| Formula | Space group | Method | Heat of formation [eV per atom] |
|---|---|---|---|
| Hf2Mo3Ge4 | P21/c | PBE | -0.4 |
| NaTlPdF₆ | R3 | r2SCAN | -2.0 |
| LuAuSi | P-6m2 | r2SCAN | -0.8 |
| Ni₂Al₂Si | P2/m | r2SCAN | -0.6 |
| Tl₂Ag₂HfSe₄ | C2/m | r2SCAN+rVV10 | -0.7 |
| CrO | P4/mbm | r2SCAN+U | -1.8 |
| Li₂BeSiO₄ | I-42m | r2SCAN | -2.7 |
| La₂FeAlO₆ | R-3 | r2SCAN+U | -3.3 |